Calculated properties

ordered HfS0.5SeTe0.5 [#156], strained +3.38% in shear between [11-20] and [0001] | PBE+D3(BJ) (remark: doubtful) | density of states within about 0.2 eV of the Fermi level: 0.196 states/eV per atom
Sr2MgIrO6 [Fm-3m] | DFT-PBE (remark: not the ground state) | density of states within about 0.2 eV of the Fermi level: 0.498 states/eV per atom | spin polarisation near the Fermi level: 3.45 % | largest spin moment on one atom: 0.710 μB
IrNi3Si4 [#6] | optB86b-vdW | density of states within about 0.2 eV of the Fermi level: 0.272 states/eV per atom
HfN3TiV [#156], at p = 16 GPa | DFT-PBEsol | density of states within about 0.2 eV of the Fermi level: 0.460 states/eV per atom